First-principles data

| crystal | space group | system | functional | remark | result |
|---|---|---|---|---|---|
| LaMg2Si2 | P4/mmm | (110) surface | r²SCAN | - | surface energy per unit area 1.08 J/m^2 |
| Ba2(BH4)P | P63mc, hexagonal | - | r²SCAN | - | magnetic moment per atom 0.00 Bohr magnetons per atom |
| Pd6SiSb2 | P-62m, hexagonal | - | r²SCAN | - | calculated bandgap 0.00 eV |
| Cd2PdF6 | Cmce, orthorhombic | start: r²SCAN | G0W0@r²SCAN | - | smallest direct energy gap from single-shot GW with r²SCAN orbitals and eigenvalues 4.28 eV; direct QP gap minus fundamental QP gap (G_0W_0 from r2SCAN) 0.00 eV |
| Na2SnSe3 | Cc, monoclinic | - | HSE06 | - | calculated bandgap 2.10 eV |
| YMgI5 | P2/m, monoclinic | - | HSE06 | - | calculated smallest direct gap 2.39 eV |
| In4P3As on −1.5%-strained Ga3InAs3Sb (cation first) | - | - | PBEsol | - | magnitude of the lattice strain in the barrier layer 2.36 % |
| Cs3S5 | P1, triclinic | - | HSE06 | - | calculated bandgap 2.46 eV |
| NaAl3Ti2O9 | R-3, rhombohedral | - | r²SCAN | - | heat of formation -3.13 eV/atom |
| Nd2O2Te | I4/mmm, tetragonal | - | r²SCAN | 4f levels left out | calculated smallest direct gap 2.65 eV |
| Mg2GeSe4 | Pnma | - | r²SCAN+rVV10 | - | heat of formation -0.99 eV/atom |
| ThPt3B2 | P6/mmm, hexagonal | - | r²SCAN+rVV10 | - | magnetic moment per atom 0.00 Bohr magnetons per atom |
| Mg3SbAs | P3m1, trigonal | - | r²SCAN | - | magnetic moment per atom 0.00 Bohr magnetons per atom |
| KSiHS | Pnma, orthorhombic | - | r²SCAN+rVV10 | - | ρ_calc 1.92 g/cm3; decomposition energy ΔE_d (compound minus competing phases) 69 meV/atom; E_coh per atom 3.51 eV/atom |
| LaNi4Al | Cmmm | (010) surface, no spin | r²SCAN | - | surface energy per unit area 1.77 J/m^2 |
| Ag3Te2 | P4/nmm, tetragonal | - | r²SCAN | - | decomposition energy ΔE_d (compound minus competing phases) 48 meV/atom |
| Ni5B2 | C2/c, monoclinic | - | r²SCAN | - | ρ_calc 8.26 g/cm3; decomposition energy ΔE_d (compound minus competing phases) 1 meV/atom; E_coh per atom 5.33 eV/atom; density of states at the Fermi level 0.47 per eV per atom |
| RaCu | R-3m, rhombohedral | - | r²SCAN+rVV10 | - | ρ_calc 6.53 g/cm3; decomposition energy ΔE_d (compound minus competing phases) 51 meV/atom; E_coh per atom 2.85 eV/atom; density of states at the Fermi level 0.44 per eV per atom |
| ErNi2Sn | P63/mmc | - | r²SCAN | - | ρ_calc 9.80 g/cm3; decomposition energy ΔE_d (compound minus competing phases) 7 meV/atom; density of states at the Fermi level 0.56 per eV per atom |
| ThV2Si2 | I4/mmm, tetragonal | - | r²SCAN | - | heat of formation -0.64 eV/atom |
| ReMnIr2 | Pmm2, orthorhombic | - | r²SCAN | - | magnetic moment per atom 0.00 Bohr magnetons per atom |
| ThSbCl | P4/nmm | - | r²SCAN+D4 | - | ρ_calc 8.00 g/cm3; density of states at the Fermi level 0.109 per eV per atom |
| NiPtSn2 | P-3m1 | - | r²SCAN | - | mean atomic volume 18.6 A^3/atom |
| Cs5GdO4 | Pbca, orthorhombic | - | r²SCAN | the magnetic order is undecided | site magnetic moment (max.) 6.81 Bohr magnetons; net magnetization 0.28 T |
| Ni6Co3S8 | R-3m, rhombohedral | - | PBE | - | ρ_calc 5.29 g/cm3; decomposition energy ΔE_d (compound minus competing phases) 10 meV/atom; E_coh per atom 4.42 eV/atom; density of states at the Fermi level 0.74 per eV per atom |
| Ba2ThP2 | P-3m1, trigonal | - | r²SCAN+rVV10 | - | heat of formation -1.27 eV/atom |
| BaSrCu8 | Cmcm | - | PBE | - | mean atomic volume 18.7 A^3/atom |
| PbI2 | R3m, rhombohedral | - | G0W0@r²SCAN, before the exciton | - | one-shot GW bandgap before subtracting the exciton binding energy 3.47 eV |
| NaMgH3 | Pnma, orthorhombic | - | HSE06 | - | calculated smallest direct gap 4.54 eV |
| vacancy-ordered double perovskite Rb2PdCl6 | Fm-3m, cubic | - | HSE06 | - | magnetic moment per atom 0.00 Bohr magnetons per atom |
| CsYNi4As4 | P4/nmm, tetragonal | - | r²SCAN | - | heat of formation -0.63 eV/atom |
| AcTaO4(010) surface | Cmc21, orthorhombic | - | r²SCAN+rVV10 | - | valence band maximum below the vacuum level 6.57 eV |